LAK ΔSCF on r²SCAN geometries gives an O atom (neighbours Ga at 1.82 Å (which has 4 O), In at 2.07 Å (4 O), In at 2.20 Å (5 O); 2.48 Å from the defect) at interstitial H (charge -1; as H on metal; nearest metals In at 2.0 Å, In at 2.0 Å, Zn at 2.4 Å, Zn at 2.9 Å and In at 3.1 Å) in amorphous InGaZnO4 with a low mass density of 5.53 g cm⁻³ (remark: not checked against measurements; a learned potential made the glass; usually not the lowest form at this charge; without the cell's charged background, about 0.2 eV higher per unit of positive charge) an O 1s core-level binding energy shift relative to the O average in the defect-free film of -0.40 eV.